{"formula": "Al2CTe", "sg": "I-42d", "xc": "r2SCAN with the gap of HSE06, with independent particles", "highest principal refractive index n_max (1550 nm)": 2.93}
{"formula": "LiGeSbSe3", "sg": "P1", "case": "gap: G0W0, wavelength: 1550, height: 310", "xc": "r2SCAN+rVV10 with the gap of G₀W₀@r2SCAN, with independent particles", "highest principal refractive index n_max (1550 nm)": 5.75}
{"formula": "InGa2N3", "sg": "Cmc2_1", "xc": "r2SCAN with the gap of HSE06, with independent particles", "highest principal refractive index n_max (1550 nm)": 2.37}
{"formula": "Ca2CdN2", "sg": "I4/mmm", "xc": "r2SCAN with the gap of HSE06, with independent particles", "highest principal refractive index n_max (1550 nm)": 2.96}
{"formula": "Cd2ZnS3", "sg": "Imm2", "xc": "r2SCAN with the gap of HSE06, with independent particles", "highest principal refractive index n_max (1550 nm)": 2.32}
{"formula": "SrSnTeO6", "sg": "P312", "case": "gap: HSE06, wavelength: 1550, height: 310", "xc": "r2SCAN with the gap of HSE06, with independent particles", "highest principal refractive index n_max (1550 nm)": 1.80}
{"formula": "wurtzite ZnSe", "xc": "r2SCAN+rVV10 with the gap of HSE06, with independent particles", "highest principal refractive index n_max (1550 nm)": 2.48}
{"formula": "Al4Se3S", "sg": "P6_3mc", "xc": "r2SCAN+rVV10 with the gap of HSE06, with independent particles", "highest principal refractive index n_max (1550 nm)": 2.52}
{"formula": "orthorhombic ZnSiN2", "sg": "Pna21", "xc": "r2SCAN with the gap of HSE06, with independent particles", "highest principal refractive index n_max (1550 nm)": 2.12}
{"formula": "HgAuSeF", "sg": "P2_1/m", "xc": "r2SCAN with the gap of HSE06, with independent particles", "highest principal refractive index n_max (1550 nm)": 2.79}
{"formula": "KGaPH", "sg": "P3m1", "xc": "r2SCAN with the gap of HSE06, with independent particles", "highest principal refractive index n_max (1550 nm)": 2.54}
{"formula": "Ag2CdSiSeS3", "sg": "Pc", "xc": "r2SCAN+rVV10 with the gap of HSE06, with independent particles", "highest principal refractive index n_max (1550 nm)": 2.50}
{"formula": "LaGaTe2", "sg": "P2_1/m", "xc": "r2SCAN+rVV10 with the gap of HSE06, with independent particles", "highest principal refractive index n_max (1550 nm)": 3.96}
{"formula": "Cd2GeS4", "sg": "I-42m", "xc": "r2SCAN+rVV10 with the gap of HSE06, with independent particles", "highest principal refractive index n_max (1550 nm)": 2.32}
{"formula": "Al2SiS", "sg": "I-42d", "xc": "r2SCAN with the gap of HSE06, with independent particles", "highest principal refractive index n_max (1550 nm)": 3.01}
{"formula": "Cd4ZnTe5", "sg": "R3m", "xc": "r2SCAN with the gap of HSE06, with independent particles", "highest principal refractive index n_max (1550 nm)": 2.74}